Simulation summary

Crystal; System; Method; Remark; Energy of the transition state relative to the neutral site alone and a free H atom [eV]
ordinary Si–O bond in the vicinity of the interface of amorphous SiO2 on amorphous InGaZnO4; 0.4 Å into the amorphous InGaZnO4 from interface 1, total charge 0, reaction: among the atoms of Si-O + a free H atom, a step that breaks In-O, In-O and Zn-O and forms In-O, Zn-O, Zn-O and O-H; r2SCAN meta-GGA; "one path at one site in one model; a more direct path may be much lower; not checked against measurements"; 0.54